Calculated properties

At the r2SCAN level, Ta3Nb3C2P4 [P-3m1] shows a ρ of 9.215 g/cm3, an average nearest-neighbour interatomic distance of 2.385 Å, a cell parameter a of 3.365 Å, a unit-cell parameter c of 17.81 Å and an average nearest-neighbor distance at the 6-coordinate P site of 2.553 Å.

According to PBE, spinel cadmium gallate (+1% [110] uniaxial strain) has a total energy per atom referenced to zero strain of 0.411 meV/atom and a uniaxial stress (tension positive) of 1.535 GPa.